Calculated properties

We ran rev-vdW-DF2 on r2SCAN+rVV10 geometries on the reaction B-N + H2S → B-SH + H-N of one molecule with one B-N bond in trigonally bonded (sp²) a-BN (mean from a sample of 3 typical bonds) (remark: the same calculation in r2SCAN+rVV10 missed its lab check on reaction energies; the glass is a bond-switching model; at some sites the attacked bond doesn't fully break) and found that its reaction energy (from the free gas and the empty glass, negative if favourable) is 0.68 eV.
We ran HSE06 ΔSCF on r2SCAN geometries on an In atom (neighbours O at 2.05, 2.06, 2.19 and 2.45 Å; H at 1.83 Å; nearest metal In at 3.12 Å; 1.83 Å from the defect) at an O vacancy holding one H (charge +1; as H on metal; the missing O was bonded to 4 In; nearest metals In at 2.0 Å, In at 2.3 Å, In at 2.4 Å, In at 2.8 Å and In at 4.0 Å) in amorphous form of In2O3 (remark: not checked against measurements; a learned potential made the glass; without the cell's charged background, about 0.2 eV higher per unit of positive charge) and found that its core-level In 3d binding-energy shift (relative to its element's mean in the defect-free film) is 0.69 eV.
When an O atom (bonded to 2 In and 2 Ga; 2.90 Å from the defect) at an O vacancy holding two H (charge +2; as one H on metal and a hydroxyl; the missing O was bonded to 2 In and 1 Zn; nearest metals In at 1.8 Å, Zn at 2.5 Å, Zn at 2.7 Å, In at 2.8 Å and Zn at 3.2 Å) in amorphous InGaZnO_x (In/Ga/Zn molar ratio 2/1/2) is calculated with LAK on r2SCAN geometries (remark: such values missed their lab check; a learned potential made the glass; the structure isn't a minimum in HSE06; includes a lasting rearrangement of the glass), the quadrupole coupling C_Q of ¹⁷O is 2.39 MHz.
We ran r2SCAN with a full core hole on an O atom (neighbours Ga at 1.87 Å (which has 4 O), Ga at 1.90 Å (4 O), Ga at 1.92 Å (4 O)) in amorphous Ga-Zn-O with Ga:Zn = 1:5 (no defects, quench #7, broadening = 1 eV, energy calibrated to expt. ZnO peak) (remark: such values missed their lab check; a learned potential made the glass) and found that its onset of the O K-edge absorption (where the cross-section reaches 0.25 Mb) is 532.63 eV, its centroid of the O K-edge absorption (over 528 to 548 eV) is 538.80 eV, its peak energy of the O K-edge absorption (1st of 3 peaks) is 534.4 eV, its peak energy of the O K-edge absorption (2nd of 3 peaks) is 540.1 eV and its peak energy of the O K-edge absorption (3rd of 3 peaks) is 544.0 eV.
When a C atom (in C4H10AlO; bonded to H, O and 2 C) of the adsorbed product of the step N-H* + AlMe2(OiPr) → N-AlMe(OiPr)* + CH4 on TiN(111), with a full layer of NH in the places of the next N (coverage 1.08 per nm²) is calculated with r2SCAN on r2SCAN+rVV10 geometries (remark: an idealized termination; the product may have lower forms; the hole is probably overscreened in this small cell), the Bader charge of C (with the core hole, counting its charge) is -0.49 e and the adsorbate's gain of Bader electrons with the core hole (which overstates the charge transfer) is 0.42.
When Pmc2₁ MgZnO2 with an Ge-for-Zn substitution level of 3.12% (6.6×10²⁰ cm⁻³) (chemically ordered alloy, supercell of neutral dopants, lattice constants from undoped r2SCAN, m dopant site, SOC not included) is calculated with r²SCAN (remark: not checked against measurements; another form is close in energy, and other methods may prefer it; one dopant per cell can't show mixed charge states), the number of free carriers per dopant in the host's bands is 0.00.
When substitutional tungsten in germanium (Ge) (at the measured lattice, charge -1, spin 1/2, about D2d symmetry, nucleus: Ge with 4 Ge at 2.45 Å, 6.18 Å from the atom with the most spin, mean of 8 alike) is calculated with r2SCAN on HSE06 geometries, the net spin on the atom (in its Voronoi cell) is -0.001 electrons.
We ran r2SCAN+rVV10 on (001)-oriented polar orthorhombic Hf0.5Zr0.5O2 (space group Pca2_1) between short-circuited (110)-oriented molybdenum electrodes (8 cation planes thick, ordered alloy, bcc Mo strained to fit the film, abrupt single-domain model, polarization counted from cubic fluorite, with W in place of the metal of the electrode's first plane at its top interface, polarized away from the top interface, at the interface that the polarization points toward) (remark: not checked against measurements) and found that its distance from the film's outermost cations to the electrode's first plane is 2.57 Å, its buckling of the electrode's first plane is 0.35 Å, its Bader charge of the nearer half of the electrode is 0.24 e/nm², its mean Bader charge of the film's outermost O is -1.26 e and its greatest height of the film's O beyond its outermost cations is 1.11 Å.
When the band of the O-H stretch of OH bonded to Ga and Hf (one mode per cell) at the reacting site after the step Hf-O-H* + GaMe3 → Hf-O-GaMe2* + CH4 (earlier: HfCl4 binds at O-H and loses Cl as HCl, then H2O replaces the grafted group's Cl with OH, releasing HCl (three times)) on Q³ α-cristobalite SiO2(101) surface (4.9 SiOH nm⁻²) (in-plane cell area of 1.6 nm²) is calculated with GGA-PBEsol (remark: not checked against measurements; the product may have lower forms), the infrared intensity (per cell, field normal to the surface) is 57 km/mol.
We ran r2SCAN ΔSCF on r2SCAN+rVV10 geometries on an N atom (in C6H14NSi; bonded to 2 C and Si) of reacted SiH3(NiPr2) (split into C6H14NSi (on Pt) and 3 × H (on Pt)) on bare Pt(111) surface (0.94 nm⁻² coverage) (remark: its lab check passed, but had no case like this; other products may be lower) and found that its core-level N 1s binding energy (from the Fermi level, calibrated to one measured line) is 397.78 eV.
We ran ωB97M-V/SMD//B3LYP-D4 on the reaction of H2O2 with Ge(GeH3)3(OGeH3) in water to give H2O and Ge(GeH3)2(OGeH3)2 (undissociated solutes at 1 mol L⁻¹ in pure water, no explicit solvent molecules) (remark: checked against only a few measurements) and found that its Gibbs energy of reaction at 25 °C is -365.9 kJ/mol and its electronic energy of reaction is -379.5 kJ/mol.
When atomic N adsorbed on Cu(100), with half a layer of Cl in fourfold hollows (c(2×2)) (coverage 0.99 per nm²) is calculated with r2SCAN+rVV10, the net Bader charge on the adsorbate is -1.17 e, the work function change on adsorption is 0.31 eV and the magnitude of the adsorbate's Hirshfeld spin moment is 0.00 μB.
When an O atom (bonded to 3 Ga; to 4 Ga without the defect; 2.69 Å from the defect) at interstitial H (charge +1; as a hydroxyl; nearest metals Ga at 2.4 Å, Ga at 2.6 Å, Zn at 2.6 Å, Ga at 2.6 Å and Zn at 3.2 Å) in amorphous Ga-Zn-O with Ga:Zn = 2:1 is calculated with LAK on r2SCAN geometries (remark: such values missed their lab check; a learned potential made the glass), the quadrupole coupling C_Q of ¹⁷O is 3.85 MHz.
We ran r2SCAN ΔSCF on an O atom (neighbours Zn at 1.95 Å (which has 4 O), Zn at 1.97 Å (4 O), Zn at 1.97 Å (4 O), Zn at 2.13 Å (4 O); 2.77 Å from the defect) at interstitial H (charge -1; as H on metal; nearest metals Zn at 1.7 Å, Zn at 1.8 Å, Zn at 2.9 Å, Zn at 2.9 Å and In at 3.1 Å) in amorphous InGaZnO_x (In/Ga/Zn molar ratio 5/1/6) (remark: not checked against measurements; a learned potential made the glass; usually not the lowest form at this charge; without the cell's charged background, about 0.2 eV higher per unit of positive charge) and found that its core-level O 1s binding-energy shift (relative to its element's mean in the defect-free film) is 0.02 eV.
We ran PBE0-D3(BJ)/SMD//B3LYP-D4 on the aqueous reaction of H3PO4 with Si(NH2)2(OH)–NHSiH3 (a molecular model of silicon nitride) to cleave the Si–N linkage (no additional explicit waters, 1 M etchant, associative pathway) (remark: this method missed its lab check; the vibrations don't confirm a saddle) and found that its Gibbs energy of the second transition state relative to the separated reactants (H transfer, 25 °C) is -39.6 kJ/mol.
We ran r2SCAN molecular dynamics on one impact of a neutral 25 eV Ar atom on (2×1) O overlayer of 0.5 ML coverage on Mo(110), O in threefold hollows (perpendicular incidence, impact site 0.1 Å from the centre of the largest hollow among the top atoms, path missing Mo (0.1 Å below the top) by 1.57 Å and Mo (0.1 Å below the top) by 1.60 Å, slab temperature 0 K, depth origin at the host's highest atom, increasing downward) (remark: one trajectory, not a mean) and found that its gain in potential energy (at 233 fs) is 7.98 eV and its gain in potential energy (at 359 fs) is 9.80 eV.
We ran r2SCAN+rVV10//rev-vdW-DF2 on TiCl4 coadsorbed with a pre-existing N(CH3)2 adlayer (3.7 per nm²) on Si-terminated C54-TiSi2(111) (in-plane cell area 1.36 nm²) (remark: the same calculation in rev-vdW-DF2 missed its lab check on clean surfaces; it binds differently on the clean surface) and found that its change in adsorption energy from the clean surface (positive if weaker) is 0.01 eV.
We ran rev-vdW-DF2 with HSE06 band edges on an interstitial palladium atom in rhombohedral dibismuth tritelluride (each chemical potential set to the energy per atom of the pure element) (remark: a lower state may be missing; not checked against measurements) and found that its formation energy with Fermi level in mid gap is 0.21 eV and its most stable charge with Fermi level in mid gap is 0.00 e.
We ran r²SCAN on yttrium diffusing by the vacancy mechanism in vanadium aluminium carbide (V2AlC) [P6_3/mmc] (on the Al sublattice, in a pair with one Al vacancy) (remark: not checked against measurements; the host rearranges differently round the pair and the lone vacancy; in the lowest pair an atom of V has filled the Al vacancy and left its own site empty) and found that its solute-vacancy binding energy (positive if they attract) is 0.41 eV.
We ran rev-vdW-DF2 on one Pd atom replacing one Al atom 1.1 Å under the Al-terminated (110) face of Al3Ta (remark: this method missed its lab check on pure metals) and found that its substitution energy (Pd taken from solid Pd, Al returned to solid Al) is -0.14 eV and its segregation energy (from the like site 4.0 Å deep, negative if this site is favored) is -0.51 eV.
When a surface Si atom (bonded to 3 Si, and to N of the adsorbate; 0.3 Å below the adsorbate-free surface's top heavy atom) beside intact adsorbed SiH2(NHtBu)2 on bare Si(100) p(2×2) surface with tilted dimers (0.42 nm⁻² coverage) is calculated with PBEsol ΔSCF on r2SCAN+rVV10 geometries (remark: its lab check passed, but had no case like this; at best metastable, as a reacted form is lower), the core-level Si 2p3/2 binding energy (from the vacuum level of the adsorbate-free surface, calibrated to one measured line) is 105.05 eV and the core-level Si 2p3/2 binding-energy shift (relative to the substrate's own line) is 0.71 eV.
When Rh(acac)3(ad) → Rh(CH3C(O)CHC(CH2)O)(acac)2(ad) + H(ad) at the rhodium (100) surface (acac: acetylacetonate) is calculated with r2SCAN+rVV10//rev-vdW-DF2 (remark: this method puts whole depositions too far uphill), the reaction energy (each species adsorbed separately) is -2.32 eV.
When the reaction Cl(g) → Cl(surface) on clean Co(0001) surface after uptake of 4.8 Cl atoms/nm² (surface area of 0.63 nm² per cell) is calculated with r2SCAN+rVV10 (remark: this method missed its lab check), the mean reaction energy (from zero up to this coverage) is -3.98 eV.
When H at an interstitial site in amorphous In-Al-Zn oxide (In:Al:Zn = 3:1:2 at. ratio) (number of atoms: 154, sample index: 3) is calculated with HISS (remark: a learned potential made the glass; not checked against measurements), the transition level below conduction band (+1/-1, between each charge's most stable site, counting only the hydride at -1) is -0.66 eV and the transition level below conduction band (+1/-1, between each charge's most stable site) is -0.45 eV.
When the reaction Si3H8(g) → Si2H5* + SiH3* (dissociative adsorption; Si2H5 goes to the Ge atom and SiH3 to the Sn atom) at neighbouring atoms of two dimers in one row (bare Ge and bare Sn) on otherwise hydrogen-covered germanium (001)-(2×1) surface (A = 2.56 nm² per surface cell) is calculated with rev-vdW-DF2//r2SCAN+rVV10 (remark: r2SCAN+rVV10 missed its lab check on barriers; a lower path may exist), the activation barrier (from the adsorbed state) is 0.59 eV, the transition-state energy (relative to the separated reactants) is 0.03 eV, the reverse barrier is 1.60 eV and the overall barrier (largest rise from any state to a later one) is 0.59 eV.
When carbon replacing oxygen in baddeleyite (zirconium(IV) oxide) (O sublattice position coordinated by 4 Zr atoms, mean separation 2.21 Å, total spin magnetization 1 μB (charge state -1), 0 μB (charge state -2)) is calculated with DD-r2SCAN (remark: one charge is never the lowest (negative U); such values missed their lab check), the vertical emission energy if radiative (electron capture at charge -1) is 1.79 eV and the vertical photoionization energy (electron release from charge -2) is 3.71 eV.
When atomic H adsorbed on Si-terminated tetragonal MoSi2(112) precovered with 4.8 H per nm² (1.65 nm² cell) is calculated with RPBE//rev-vdW-DF2 (remark: the same calculation in rev-vdW-DF2 missed its lab check on clean surfaces), the formation energy (against H2(g)) is -0.15 eV.
We ran transition-state theory on rev-vdW-DF2 on r2SCAN+rVV10 geometries on one HCl molecule in amorphous TiSi2O6 network (remark: not checked against measurements; a learned potential made the glass; for the intact gas, which may also react with the glass; uncertain by an order of magnitude or more; a real film may be far more permeable; in some cells counted from a lower form of the glass) and found that its log10 of the permeability in mol/(m s Pa) (dilute gas, 200 °C, median over 5 cells) is -31.5, its log10 of the permeability in mol/(m s Pa) (dilute gas, 400 °C, median over 5 cells) is -26.8 and its log10 of the permeability in mol/(m s Pa) (dilute gas, 900 °C, median over 5 cells) is -21.8.
We ran HSE on an O vacancy with 2 added H near the interface of Al2O3 on As-terminated GaAs(001) (in amorphous Al2O3, 1.8 Å from interface 1, where the upper (001) face of GaAs, terminated by As, meets Al2O3) (remark: one site in one model; one charge is only metastable; the passivant doesn't stay bonded at the defect; its depth differs with its charge; this method missed its lab check) and found that its transition level above valence band of GaAs (+2/0) is -1.22 eV and its transition level above valence band of GaAs (+1/0) is -2.99 eV.
When elemental iron (Fe) [Im-3m] ([110] tensile deformation with full transverse and shear relaxation) is calculated with GGA-PBEsol (remark: past the first instability in PBEsol), the transverse strain (along [001], at 30% tensile strain) is -8.4 %, the transverse strain (along [001], at 32.5% tensile strain) is -8.8 %, the transverse strain (along [001], at 35% tensile strain) is -9.1 %, the transverse strain (along [001], at 37.5% tensile strain) is -9.4 % and the transverse strain (along [001], at 40% tensile strain) is -9.7 %.
We ran r²SCAN on interstitial Cu at the Ga core of the 60° perfect dislocation in gallium monoarsenide (GaAs) [F-43m] (Burgers vector 1/2⟨110⟩, line along ⟨110⟩, glide plane (111), core structure: glide set, with a 5/7 ring and a single period, one defect per 16.0 Å of line) and found that its distance from Cu to its nearest atom (in the bulk, charge +1) is 2.50 Å and its Löwdin charge of Cu (in the bulk, charge +1) is 0.84 e.
We ran r²SCAN on a Zn atom (with a share of the trapped electrons; neighbours O at 1.93, 2.08 and 2.11 Å; nearest metal Ga at 2.39 Å; 1.62 Å from the defect) at an O vacancy with one H 2.4 Å away (charge -1; as H on metal; the missing O was bonded to 1 Ga and 2 Zn; the metals nearest to the vacant site are Ga at 1.4 Å, Zn at 1.6 Å, Zn at 1.7 Å, Ga at 3.3 Å and Ga at 3.4 Å) in amorphous Ga-Zn oxide (Ga:Zn = 1:1) (remark: not checked against measurements; a learned potential made the glass; metals trap two of the electrons; without the cell's charged background, about 0.2 eV higher per unit of positive charge; with the core hole its sign may differ) and found that its initial-state Zn 1s binding-energy shift (relative to its element's mean in the defect-free film) is 1.23 eV and its initial-state Zn 1s binding-energy shift (relative to the same atom without the defect) is 1.21 eV.